Computed values

crystal	symmetry	system	functional	remark	result
TaNb4Cu4Si4	I4/m	-	r²SCAN	-	lattice parameter along the a axis 10.16 Å; lattice constant c 3.594 Å
MoVC₂	P3̄m1, No. 164	-	PET-OMat-S (machine-learned potential)	-	elastic stiffness constant C44 207.9 GPa; polycrystalline Poisson's ratio ν (Hill average) 0.248; longitudinal sound velocity v_l (polycrystalline) 8.765 km/s; speed of sound (shear waves, polycrystal) 5.072 km/s; θ_D from elastic constants 779.8 K
PdNiCu₂(101̄0) surface	R3̄m, No. 166	4.5 Å thick film	HSE06	doubtful	vacuum work function 4.5 eV
InBiO₂	R3̄m, No. 166	-	LDA	doubtful: it includes the strain energy of another functional's geometry	E_form -1.5 eV per atom
HfNbCSn	-	(101̄0)-oriented film, thickness ≈ 8 Å, Ge substituted for the outermost Sn	r²SCAN	-	electronic density of states near the Fermi level (within about 0.2 eV) 0.589 states/eV per atom
Ba2YS3	C2/m	(010) surface, 12.6 Å film	PBEsol	-	electronic density of states near the Fermi level (within about 0.2 eV) 0.400 states/eV per atom
In₈Te₃Se₄S	P3m1, No. 156	neutral vacant Se site (site 4 of 4), 48 atoms per supercell	r2SCAN+D3(BJ)	-	average outward displacement of the defect's nearest neighbors -0.441 Å; maximum host-atom displacement 0.442 Å
KScSe₂(112̄0) surface	R3̄m, No. 166	3.9 Å thick film	r²SCAN	-	electron affinity (EA) 2.6 eV
Cs5Hg19	I4/m	-	r²SCAN	-	electronic density of states near the Fermi level (within about 0.4 eV) 0.423 states/eV per atom
Zr3SnTe8	P63mc	neutral Te interstitial, 24-atom cell	MGGAC	-	electronic density of states near the Fermi level (within about 0.4 eV) 0.214 states/eV per atom
Ru₃As₂	P3̄m1, No. 164	-	PBEsol	-	electronic density of states near the Fermi level (within about 0.4 eV) 0.718 states/eV per atom
PtCu₂Al₂(112̄0) surface	P3m1, No. 156	4.1 Å thick film	HISS+SOC	-	vacuum work function 4.5 eV
HfZr₂TaSe₈	P2/m, No. 10	neutral Hf on the Zr site (site 2 of 2), 24 atoms per supercell, pure elements as reference	rVV10	-	ΔE_f 0.1 eV
HfPd2Cu	I4/mmm	-	r²SCAN	-	lattice parameter along the a axis 3.959 Å; lattice constant c 7.784 Å; ρ_calc 12.38 g/cm^3; mean NN distance 2.776 Å; shortest interatomic distance 2.776 Å
Ir₃PtGa₄	P4/mmm, No. 123	-	r²SCAN	-	lattice parameter along the a axis 2.908 Å; lattice constant c 13.37 Å
In₃Al₃P₅Sb	Cm, No. 8	neutral vacant P site (site 1 of 5), 36 atoms per supercell	PBEsol	-	calculated energy gap between occupied and unoccupied states 0.000 eV